Calculated properties

Pb2STe in R3m, rhombohedral by r2SCAN => hole effective mass mh* harmonically averaged over directions 0.163 m_e
Mg2ScTaO6 in R3, rhombohedral by PBEsol => hole effective mass mh* harmonically averaged over directions 2.087 m_e, Hill shear modulus 88.83 GPa, E_VRH 226.9 GPa, c11 301.9 GPa, c12 126.6 GPa
Ba2AuP in R3m by r2SCAN (remark: doubtful) => hole effective mass mh* harmonically averaged over directions 4.653 m_e
Mg2Al2Se5 in P-3m1, trigonal, +1.5% shear strain between [1-100] and [0001] by TM => hole effective mass mh* harmonically averaged over directions 0.684 m_e